Calculated properties

HSE03 gives monoclinic CdSnGe2O7 in C2, no. 5 a calculated energy gap of 3.07 eV.
DFT (PBEsol) gives NaCl-type thorium monoantimonide(001) (film thickness 12.6 Å) a density of states N(E) averaged over approximately E_F ± 0.2 eV of 0.795 states/eV per atom.
SCAN gives a neutral interstitial nitrogen atom (N_{i}) in L12 AuCu3 (calculated in a cell of 32 atoms) a density of states N(E) averaged over approximately E_F ± 0.4 eV of 0.316 states/eV per atom.
DFT (LDA) gives orthorhombic Mg2Zn2S3Te in Amm2, no. 38 a conduction-band effective mass of 0.17 m_e.
DFT (PBEsol) predicts that the (11-20) surface of AlB2-type TiB2 in P6/mmm (6.0 Å film) has a mean distance to the closest neighbouring atom of 1.914 Å, a geometric slab thickness excluding atomic radii of 4.550 Å and a shortest interatomic distance d_min of 1.699 Å.
DFT (PBEsol) predicts that the (11-20) surface of BiFeO3 in R3c (10.9 Å film) (remark: not the ground state; doubtful: the cells may differ in a second way, such as a distortion that only some of them made, so their differences needn't come from the stated change) has a mean distance to the closest neighbouring atom of 1.974 Å.
PBE+D3(BJ) predicts that a 2D form of monoclinic MoSSe in Pm, no. 6 (N = 2 layers) (remark: doubtful) has an electron affinity χ of 4.32 eV.
r²SCAN+D3(BJ)-ATM predicts that the (10-10) surface of Cu2InAlO4 in P-3m1 (8.0 Å film) has a calculated minimum vertical band gap of 1.264 eV.
DFT (LDA) predicts that cubic Cu3Pt(111) in Pm-3m, no. 221 (film thickness 4.3 Å) has a work function Φ of 5.51 eV.
PET-OMAD-S (machine-learned potential) gives hexagonal La2Ru6Si3Ge in P-6m2, no. 187 a highest Γ-point phonon frequency of the simulation cell of 436.9 cm-1.
PBE+D3(BJ) gives monoclinic Sn4S6TeSe in Pm, no. 6 a calculated energy gap of 0.00 eV.
DFT (PBE) predicts that a neutral carbon vacancy (V_{C}) in zinc-blende tin monocarbide (32-atom host supercell, Sn-rich regime) has an energy of formation of 2.47 eV.
DFT (PBEsol) predicts that rhombohedral Pb5S3SeTe(11-20) in R3m, no. 160 (film thickness 8.6 Å) has a surface energy γ of 0.34 J/m².
PBE+D3(BJ) predicts that a 2D form of monoclinic BiSbS3 in Cm, no. 8 (N = 2 layers) (remark: doubtful) has an electron affinity χ of 5.32 eV.
DFT (PBE) predicts that Mn substituting for Zn in Cd2ZnTe3 in I-4m2 (1 in 5) has a largest local magnetic moment (spin contribution) of 4.733 μ_B.
DFT (PBEsol) predicts that a 2D form of InGa5Te5Se (remark: doubtful) has an electron affinity χ of 4.05 eV.
DFT (r2SCAN) predicts that a neutral barium vacancy (V_{Ba}) in trigonal Ba3N in P-31m, no. 162 (24-atom host supercell, Ba-rich regime) has an energy of formation of 0.89 eV.
DFT (r2SCAN) predicts that a niobium substitutional on hafnium (Nb_{Hf}) in orthorhombic hafnium titanate in Pmc21, no. 26 (on 1 of 4 sublattice sites) has an a of 3.902 Å, a lattice constant b of 9.188 Å, a c lattice constant of 6.149 Å, a mean dopant–neighbour distance over the 5 closest atoms of 1.925 Å and a relative change in volume per atom of -0.248 %.
SevenNet-l3i5 (machine-learned potential) gives P substituting for S (next to 3 Mo) in MoVS4 in P-6m2 (1 in 16) (remark: doubtful: it includes the strain energy of another functional's geometry) a substitution energy E_sub of 0.91 eV.
revPBE gives a 2D form of ZrSSe a VBM depth below vacuum of 5.70 eV.
WC gives rock-salt SnTe in Fm-3m a calculated energy gap of 0.00 eV. Experimentally, it has a band gap of 0.18 eV.
DFT (r2SCAN) predicts that lacunar spinel V4GaS8(001) in F-43m, no. 216 (film thickness 4.9 Å) (remark: doubtful: it includes the strain energy of another functional's geometry) has a surface energy γ of 0.43 J/m².
DFT (r2SCAN) predicts that the (100) surface of HfO2 in P42/nmc (10.8 Å film) has an electron affinity χ of 1.84 eV. When HfO2 (phase not stated) is measured, the electron affinity is 2.5 eV.
DFT (PBE) gives trigonal Ba2SrZr3O9 in P-3m1, no. 164 an a of 5.964 Å, a c lattice constant of 7.299 Å, a density of 5.761 g/cm3, a mean distance to the closest neighbouring atom of 2.279 Å and an average nearest-neighbor distance around Zr (CN = 6) of 2.108 Å.